Calculated properties

We ran DFT-PBE on rhombohedral Al₅P₃As₂ (space group R3m, rhombohedral) (+2% uniaxial strain along [0001], other dimensions held) and found that its computed band gap is 1.28 eV.

We ran DFT-PBEsol on trigonal cadmium zinc sulfide CdZnS₂ (space group P3m1, trigonal) (+2% uniaxial strain along [11-20]) (remark: doubtful: it includes the strain energy of another functional's geometry) and found that its E_strained − E_unstrained is 4.575 meV per atom.